Calculated properties

Within DD-r²SCAN, Na on Ga's site in beta-Ga2O3 (C2/m) (in its lowest form at each charge) (remark: not checked against measurements) is found to have a relaxation volume for q = -2, E_F at the VBM of 8.9 Å^3, a relaxation volume ΔV_rel of the -2 charge state, Fermi energy at the conduction band edge of -5.4 Å^3, a rate of change of the formation energy with equibiaxial tensile strain in (001), charge -2, Fermi level at the top of the valence band of -176 meV/% and a formation energy strain slope, uniaxial tension ∥ [100], q = -2, E_F − E_VBM = 0 of -30 meV/%.
Within DFT (PBEsol), Ca at an interstitial site in wurtzite GaN (P6_3mc) (in the lowest-energy configuration along its migration path) (remark: not checked against measurements) is found to have a relaxation volume for q = +2, E_F at the VBM of 20.0 Å^3 and a relaxation volume ΔV_rel of the +2 charge state, Fermi energy at the conduction band edge of 31.2 Å^3.
Interstitial N in AuAl2 (Fm-3m) (most stable site, N next to 4 Al and 1 Au) was studied in r2SCAN meta-GGA (remark: rough, from a coarse k-mesh), where its relaxation volume equals 6.9 Å^3.
H at an interstitial site neighboring H at an interstitial site in diamond cubic Si (minimum-energy configuration at every charge state) was studied in DD-r²SCAN, where its relaxation volume in charge state 0 equals 5.0 Å^3, its min. slope of formation energy vs. (001) biaxial tensile strain across orientational variants of the defect, charge 0 equals -45 meV/%, its biaxial strain coefficient of the defect formation energy ((001) plane, tensile positive), highest value over all orientations, charge state 0 equals -37 meV/%, its strain derivative of the defect formation energy for uniaxial stress along [110] (tensile strain positive), charge state 0, minimum over defect orientations equals -21 meV/% and its dE_f/dε for uniaxial stress ∥ [110] (ε > 0 in tension, q = 0, max. over orientations) equals -17 meV/%.
A missing O atom neighboring Al on the Si site in quartz (O2Si) (P3_221) (minimum-energy configuration at every charge state) was studied in DD-r²SCAN (remark: not checked against measurements), where its relaxation volume for q = +1, E_F at the VBM equals 5.3 Å^3, its relaxation volume ΔV_rel of the +1 charge state, Fermi energy at the conduction band edge equals 26.0 Å^3, its rate of change of the formation energy with equibiaxial tensile strain in (001), charge +1, Fermi level at the top of the valence band equals -20 meV/%, its strain derivative of the defect formation energy for uniaxial stress along [100] (tensile strain positive), charge state +1, E_F at the VBM, minimum over defect orientations equals -29 meV/% and its maximum strain derivative of the defect formation energy over orientations, uniaxial tension along [100], charge state +1, Fermi level at the VBM equals 7 meV/%.
O on the N site neighboring B on the Al site in wurtzite AlN (P6_3mc) (minimum-energy configuration at every charge state) was studied in r2SCAN meta-GGA (remark: not checked against measurements), where its relaxation volume for q = -1, E_F at the VBM equals -2.9 Å^3, its relaxation volume ΔV_rel of the -1 charge state, Fermi energy at the conduction band edge equals -9.7 Å^3, its rate of change of the formation energy with equibiaxial tensile strain in (001), charge -1, Fermi level at the top of the valence band equals -32 meV/%, its strain derivative of the defect formation energy for uniaxial stress along [100] (tensile strain positive), charge state -1, E_F at the VBM, minimum over defect orientations equals -56 meV/% and its maximum strain derivative of the defect formation energy over orientations, uniaxial tension along [100], charge state -1, Fermi level at the VBM equals 77 meV/%.
H at an interstitial site neighboring a missing Zn atom in wurtzite OZn (minimum-energy configuration at every charge state) was studied in r2SCAN meta-GGA (remark: not checked against measurements), where its relaxation volume for q = -1, E_F at the VBM equals -1.9 Å^3, its relaxation volume ΔV_rel of the -1 charge state, Fermi energy at the conduction band edge equals -3.6 Å^3, its rate of change of the formation energy with equibiaxial tensile strain in (001), charge -1, Fermi level at the top of the valence band equals 30 meV/%, its strain derivative of the defect formation energy for uniaxial stress along [100] (tensile strain positive), charge state -1, E_F at the VBM, minimum over defect orientations equals 1 meV/% and its maximum strain derivative of the defect formation energy over orientations, uniaxial tension along [100], charge state -1, Fermi level at the VBM equals 11 meV/%.
Ge on the Si site in SiTi (Pnma) was studied in r2SCAN meta-GGA, where its defect relaxation volume (192-site supercell) equals 2.4 Å^3, its separation between the defect atom and its nearest Si neighbour equals 2.45 angstrom and its net atomic charge of the Ge defect atom from Bader analysis equals -1.30 e.